Simulation summary

AgF3Mn in No. 160
functional: r2SCAN+U
atomic volume: 14.3 Å3/atom

CoRuSb4 in No. 12
functional: r²SCAN
atomic volume: 20.8 Å3/atom

Ac3Fe4LaO12 in No. 137
functional: r2SCAN+U
atomic volume: 12.6 Å3/atom

Ba2CuO8P2 in No. 12
functional: HSE06
atomic volume: 16.1 Å3/atom